C on Si's site near the interface of SiO2 on Si(001) (model 3), 3.6 Å into the Si from interface 1 / TASK (remark: one site in one model; shallow levels aren't counted) / most stable charge state over the full Si bandgap 0.00 e